Calculated properties

the reaction 1/5 Mo3Si(s) + MoBr4(g) → 8/5 MoBr2(s) + 1/5 SiBr4(g) by rev-vdW-DF2 (remark: this method missed its lab check, putting depositions too far uphill) → ΔE_rxn (electronic) -2.24 eV, Gibbs free energy of reaction at 200 °C and 1 bar partial pressure of each gas -1.24 eV, Gibbs free energy of reaction at 300 °C and 1 bar partial pressure of each gas -1.04 eV, Gibbs free energy of reaction at 400 °C and 1 bar partial pressure of each gas -0.85 eV
model SiOCH: methylated a-SiO2, 2.8 Si-CH3 nm⁻², 1.4 OH nm⁻², reaction toluidine → C7H8N* + H* (by N-H scission, opening one of the surface's Si-O bonds; toluidine = p-toluidine), 1.45 nm² surface unit cell by ωB97M-V//r2SCAN+rVV10 (remark: not checked against measurements; one patch of a glass that a learned potential made; the slab may have a lower form) → reaction energy to the adsorbed products, relative to the separated reactants 0.34 eV
gaseous V(O)H3, name: trihydridooxovanadium by B2GP-PLYP-D3(BJ)//ωB97X-D3(BJ) (remark: not checked against measurements) → vertical electron affinity 1.36 eV, adiabatic electron affinity (EA_a) 1.95 eV, VDE of the anion 2.20 eV
amorphous InGaZnO4 (cooled at 3 K/ps), O atom (bonded to 2 In and 2 Zn; 2.94 Å from the defect) at interstitial H (charge -1; as a hydroxyl; nearest metals Ga at 2.4 Å, Zn at 2.5 Å, Zn at 2.6 Å, In at 2.7 Å and In at 2.8 Å) by LAK on r2SCAN geometries (remark: such values missed their lab check; a learned potential made the glass; metals trap two of the electrons, and in HSE06 such forms are almost never as stable as charge +1; includes a lasting rearrangement of the glass) → ¹⁷O quadrupolar coupling constant C_Q -1.43 MHz
aqueous 1:1 reaction between [WO(O2)2(OH)2]²⁻ and neutral H2O2 yielding [WO(O2)3]²⁻ with loss of 2 H2O, ligand, in any protonation state: peroxide by DLPNO-CCSD(T)/CBS//B3LYP-D4 plus ωB97M-V/SMD solvation with no outer waters (remark: not checked against measurements, and ωB97M-V/SMD's mean absolute error on binding constants is 8.1 log units) → log K at 25 °C 7.3
a free-standing (001) film of 5 cation layers cut from non-polar orthorhombic (Pbcn) Hf0.5Zr0.5O2, indexed on a 5.0 × 5.7 × 5.2 Å cell, Hf and Zr in alternate planes, bare by r2SCAN+rVV10 (remark: not checked against measurements) → absolute in-plane polar displacement of the cations with respect to the anions at mid-film 0.034 Å, absolute out-of-plane polar displacement of the cations with respect to the anions at mid-film 0.000 Å
free-standing (100) slab of tetragonal (P42/nmc) HfO2 with 6 cation layers, indexing cell: 3.6 × 3.6 × 5.2 Å, adsorbates: none by r2SCAN+rVV10 (remark: not checked against measurements; the film left that phase as it relaxed, and what it became depends on the search) → CN_eff (cation layer 1 from the surface, two-face average) 5.6, CN_eff (cation layer 2 from the surface, two-face average) 6.5, CN_eff (cation layer 3 from the surface, two-face average) 6.4
Sc-substituted In2O3 (Ia-3, 6.25% of the In sublattice, dopant concentration 1.9×10²¹ cm⁻³), periodically repeated neutral dopants, site with 6 O neighbors and point symmetry 2, r2SCAN lattice constants of the pristine host, no SOC by LAK on r2SCAN geometries (remark: not checked against measurements; another form is close in energy, and other methods may prefer it) → doping-induced valence band edge shift (aligned at the host cores) 0.002 eV, band-unfolding weight of the VBM state 92 %, Sc-projected weight of the valence-band edge 0.2 %, conduction-band shift ΔEc relative to the undoped crystal, aligned at the host cores 0.185 eV, unfolded spectral weight of the conduction band minimum 96 %, CBM weight on Sc 1.2 %